Formula, Functional, Result
rhombohedral YOF (0001) with an orthorhombic Ti₃B₄ (001) overlayer, r²SCAN+rVV10, d_min (film–substrate) 2.13 Å; interfacial dipole energy 1.69 eV
orthorhombic VB (001) with an orthorhombic Ta₅B₆ (010) overlayer, r²SCAN+rVV10, d_min (film–substrate) 1.71 Å
"cubic GaAs (100) with a tetragonal Ga₂Te₅ (121) overlayer, fit 4", r²SCAN+rVV10, d_min (film–substrate) 2.41 Å
SiC (110) (F4̄3m) with a cubic Ir (110) overlayer, r²SCAN+rVV10, d_min (film–substrate) 2.08 Å; interfacial dipole energy -0.176 eV
orthorhombic GeS (100) with a tetragonal RuO₂ (101) overlayer, r²SCAN+rVV10, d_min (film–substrate) 1.84 Å; interfacial dipole energy 1.30 eV
rhombohedral Bi₂GeTe₄ (0001) with a TiSi₂ (021) (Cmcm) overlayer, r²SCAN+rVV10, d_min (film–substrate) 2.69 Å; interfacial dipole energy 0.333 eV
tetragonal AlInP₂ (112) [zincblende (110)] with a tetragonal IrO₂ (100) overlayer, r²SCAN+rVV10, d_min (film–substrate) 1.68 Å; interfacial dipole energy 0.962 eV
rhombohedral ZnSnF₆ (011̄2) with a cubic Ta (110) overlayer, r²SCAN+rVV10, d_min (film–substrate) 2.05 Å; interfacial dipole energy -0.806 eV
orthorhombic Ag₂SeO₄ (001) with a hexagonal Ti₂AlN (0001) overlayer, r²SCAN+rVV10, d_min (film–substrate) 1.95 Å; interfacial dipole energy -0.366 eV
monoclinic Sc₂Si₂O₇ (110) with a tetragonal MoO₂ (100) overlayer, r²SCAN+rVV10, d_min (film–substrate) 2.02 Å; interfacial dipole energy 1.21 eV
cubic BN (110) with a cubic CoGa (110) overlayer, r²SCAN+rVV10, d_min (film–substrate) 1.95 Å; interfacial dipole energy -0.231 eV
tetragonal BaO₂ (001) with a cubic TaC (100) overlayer, r²SCAN+rVV10, d_min (film–substrate) 1.78 Å; interfacial dipole energy 0.711 eV
rhombohedral Bi₂Se₃ (0001) with a hexagonal Ti₃AlC₂ (0001) overlayer, r²SCAN+rVV10, d_min (film–substrate) 2.51 Å; interfacial dipole energy -0.347 eV
P21/c MoO2(10-1) on R-3m Sb2Te2Se(0001), r²SCAN+rVV10, d_min (film–substrate) 3.01 Å; interfacial dipole energy -0.0961 eV
monoclinic As₂Te₃ (100) with a hexagonal Mg (101̄0) overlayer, r²SCAN+rVV10, d_min (film–substrate) 2.58 Å; interfacial dipole energy -0.689 eV
monoclinic La₂Si₂O₇ (011) with an orthorhombic Pd₂B (101) overlayer, r²SCAN+rVV10, d_min (film–substrate) 2.27 Å; interfacial dipole energy 2.71 eV